First-principles data

Compound & Space group & System & Method & Result & measured \\
\hline
NaGeSbTe3 & #156 & - & r2SCAN & volume 30.2 Å³ per atom & - \\
Sc2Mg2Ru & #139 & - & r2SCAN & formation energy -0.35 eV per atom & - \\
AgCuZnSiTe4 & I-4 & - & HSE06+D3 & calculated least direct gap 1.13 eV; calculated band gap with spin-orbit coupling 0.91 eV; density 5.97 g/cm³; energy above competing phases 23 meV/atom & - \\
CuPd5Se8 & #12 & - & r2SCAN & bulk modulus 78 GPa & - \\
FeSiO3 & C2/c & - & a learned potential, on slabs that it relaxed and DFT didn't & mean surface energy of the equilibrium shape, from slabs that a learned potential relaxed and DFT didn't 1.06 J/m²; share of the equilibrium shape on its main form of face, from slabs that a learned potential relaxed and DFT didn't 41 %; flatness of the equilibrium shape, from slabs that a learned potential relaxed and DFT didn't 1.09; elongation of the equilibrium shape, from slabs that a learned potential relaxed and DFT didn't 1.426; sphericity of the equilibrium shape, from slabs that a learned potential relaxed and DFT didn't 0.90 & - \\
Sc3Sb2Te & Immm & - & r2SCAN+rVV10 & shear modulus 44 GPa; Young's modulus 109 GPa & - \\
Ti2Mn3Ge & P63/mmc & - & r2SCAN & shear modulus 92 GPa; Young's modulus 209 GPa & - \\
Sc2TiPt3 & #71 & (001) face & PBEsol & work function 3.66 eV & - \\
LiCu4Zn8 & #139 & - & r2SCAN+rVV10 & density 7.37 g/cm³; energy above competing phases 21 meV/atom; cohesive energy 2.55 eV/atom; states at Fermi level 0.22 per eV per atom & - \\
CdFeO3 & #62 & (100) face & r2SCAN & work function 6.17 eV & - \\
LaCu & #62 & (211) face & r2SCAN & surface energy 0.99 J/m² & - \\
MgNi7S16 & #148 & - & r2SCAN & calculated band gap 0.60 eV & - \\
Sr2LaFe2O7 & #139 & - & r2SCAN+U & formation energy -2.65 eV per atom & - \\
Hf2CuSi2 & #12 & (20-1) face & r2SCAN & work function 4.47 eV & - \\
cubic Na2MoO4 & - & - & HSE06 & calculated band gap 5.98 eV & optical gap 4.57 eV (absorption edge from [F(R)hv]^2 plot, UV-Vis diffuse reflectance) \\
AgCdGaSe3 & #122 & - & HSE06 & volume 26.4 Å³ per atom & - \\